DFT results

- InGaZnO4 [#10], Zn(Ga)-Va(Ga) associate, ordered cations, spin moment of 4 μB in the +2 charge state and 3 μB in the +1 charge state: r²SCAN (remark: the same atoms are lower as another defect; one charge would lose its carrier to a band; depends on the cell's size; such energies were too low in their lab check) vertical emission energy for radiative capture of an electron by the defect in charge state +2 1.77 eV